Calculated properties

At the a collision-limit estimate on r2SCAN-D4//PBE0-D3(BJ) level, the gas-phase reaction Ba(OH)2 → Ba(OH) + OH (remark: not checked against measurements) shows a log10 of an upper bound on the high-pressure rate constant in s⁻¹ at 200 °C of -31.2, a log10 of an upper bound on the high-pressure rate constant in s⁻¹ at 300 °C of -22.9 and a log10 of an upper bound on the high-pressure rate constant in s⁻¹ at 400 °C of -17.0.

At the a collision-limit estimate on CCSD(T)//PBE0-D3(BJ) level, the gas-phase reaction Zr(CH2Ph)Cl3 → ZrCl3 + CH2Ph (remark: not checked against measurements) shows a log10 of an upper bound on the high-pressure rate constant in s⁻¹ at 200 °C of -10.4, a log10 of an upper bound on the high-pressure rate constant in s⁻¹ at 300 °C of -5.2 and a log10 of an upper bound on the high-pressure rate constant in s⁻¹ at 400 °C of -1.6.